DFT results

| Compound | Case | Method | Remark | Average nearest-neighbor distance ⟨d_NN⟩ [Å] | z_max − z_min of the slab's atomic positions [Å] | Shortest interatomic distance d_min [Å] |
|---|---|---|---|---|---|---|
| copper(II) molybdate-III | (010) surface plane, d_slab = 9.7 Å | HSE06 | not the ground state | 1.810 | 9.257 | 1.704 |